{"formula": "Sn₄Ni₂Co", "sg": "C2/m", "xc": "PBEsol", "lowest ω_opt(Γ) (< 0 if imaginary) [cm⁻¹]": 95.00}
{"formula": "Al₄Ni₃Pt", "sg": "I4/mmm", "xc": "PET-OMat-S (machine-learned potential)", "lowest ω_opt(Γ) (< 0 if imaginary) [cm⁻¹]": 88.60}
{"formula": "Zr2Ni3Sn2", "sg": "R3m", "xc": "PET-OMat-S (machine-learned potential)", "lowest ω_opt(Γ) (< 0 if imaginary) [cm⁻¹]": 91.97}
{"formula": "GaIn₂Mg₃Ca₃", "sg": "P6̄2m", "xc": "PBEsol", "lowest ω_opt(Γ) (< 0 if imaginary) [cm⁻¹]": 82.10}